First-principles data

crystal; symmetry; system; theory; remark; result
zinc blende SiGe; -; Ni-on-Si substitution (NiSi), an ordered alloy, charge -2, spin 1, about C3v symmetry, nucleus: Ni with 4 Ge at 2.33 Å, part of the defect and with the most spin; r²SCAN on HSE06 geometries; "transition-metal guests' couplings missed their lab check; much of the isotropic part may be the PAW potential's error; the orbital term is left out, and may be large"; ⁶¹Ni isotropic hyperfine coupling constant a_iso 13.7 MHz
beta-Si3N4; P63/m; Hg-on-Si substitution (HgSi), charge 0, spin 1, about Cs symmetry, nucleus: N with 2 Si at 1.71 Å and 1 Hg at 2.16 Å, 3.15 Å from the atom with the most spin; PBEsol on HSE06 geometries; -; "a_iso(¹⁴N) 5.03 MHz; ¹⁴N anisotropic hyperfine constant b (A∥ = a + 2b) 9.05 MHz; ¹⁴N nuclear quadrupole coupling constant 2.90 MHz; N↑ − N↓ in the atom's Voronoi cell 0.359 electrons"